## Ti2CoZn (P4/mmm, tetragonal)
r2SCAN+rVV10 results
volume: 14 Å³/atom

## NaAlSiTe4 (I-4, tetragonal)
r²SCAN results
formation energy: -0.5 eV/atom

## W2AlC (P63/mmc, hexagonal)
r2SCAN+SOC results
theoretical band gap: 0.0 eV

## CBr4 (C2/c, monoclinic), 8 GPa
LDA results
theoretical smallest direct gap: 2.510 eV